CsCuI3 in P63/mmc
functional: PBEsol
volume per atom: 35.0 Å^3/atom

GaIn2Se4 in P3m1
functional: vdW-DF-C09
N(E) within ~0.2 eV of EF: 0.439 states/eV per atom